{"compound": "half-Heusler LiCdP", "space_group": "F-43m, no. 216", "measured": "band gap 1.3 eV (half-Heusler)", "method": "r²SCAN", "calculated minimum direct band gap [eV]": 1.067}
{"compound": "silicon carbide", "space_group": "P42/mnm, no. 136", "system": "under biaxial strain of +1.6% in the (001) plane, other dimensions fixed", "method": "SCAN", "elastic strain energy [meV per atom]": 8.330, "mean biaxial stress (tension positive) [GPa]": 7.895}